| Formula | Case | Functional | Remark | Result |
|---|---|---|---|---|
| Si(100)-(2×1), with one H on each dimer atom | surface Si atom (bonded to 3 Si, and to Si of the adsorbate; level with the adsorbate-free surface's top heavy atom) beside the adsorbed product of the step Si-H* + SiH3(NiPr2) → Si-SiH3* + HNiPr2, coverage 0.85 per nm² | HSE06 ΔSCF on r2SCAN+rVV10 geometries | its lab check passed, but had no case like this; the product may have lower forms | Si 2p3/2 BE (vs. E$_{vac}$ of the adsorbate-free surface, one-point calibration to experiment) 104.01 eV; E$_{B}$(Si 2p3/2) − E$_{B}$(substrate Si 2p3/2) 0.10 eV |
| amorphous SiO2 with 2.1 OSiMe3 and 2.1 OH per nm² | surface Si atom (bonded to O and 2 C, and to O of the adsorbate; 1.3 Å below the adsorbate-free surface's top heavy atom) beside reacted acetic acid (turned into C3H7O2 (with CH3 from the slab, on Si)), coverage 0.69 per nm² | r2SCAN ΔSCF on r2SCAN+rVV10 geometries | its lab check passed, but had no case like this; one small patch, and a learned potential made the glass; the surface is metastable, as it has a lower form; other products may be lower | Si 2p3/2 BE (vs. E$_{vac}$ of the adsorbate-free surface, one-point calibration to experiment) 106.20 eV; E$_{B}$(Si 2p3/2) − E$_{B}$(substrate Si 2p3/2) -2.19 eV; Si 2p3/2 core-level shift excluding final-state screening, relative to the same line of the substrate -1.99 eV; Si 2p3/2 XPS shift due to final-state effects, measured from the substrate's own peak -0.20 eV |